First-principles data

Compound  Space group  Theory  Result
defect chalcopyrite HgGa2S4  I-4  r2SCAN  strongest Raman line 216 cm-1; strongest Raman line percent of area 49; strongest Raman line efficiency 1700 ×10⁻⁹ per cm per sr; total Raman efficiency 3400 ×10⁻⁹ per cm per sr; mean electronic permittivity 6.06
SrGa$_2$O$_4$  P2$_1$  r2SCAN  strongest Raman line 487 cm-1; strongest Raman line percent of area 19; strongest Raman line efficiency 42 ×10⁻⁹ per cm per sr; total Raman efficiency 220 ×10⁻⁹ per cm per sr; mean electronic permittivity 3.17
ordered Hf$_{0.25}$Zr$_{0.75}$O$_2$  I$\bar{4}$2m  r2SCAN  strongest Raman line 303 cm-1; strongest Raman line percent of area 53; strongest Raman line efficiency 350 ×10⁻⁹ per cm per sr; total Raman efficiency 660 ×10⁻⁹ per cm per sr; mean electronic permittivity 4.99
Co2VSn  Fm-3m  r2SCAN  strongest Raman line 216 cm-1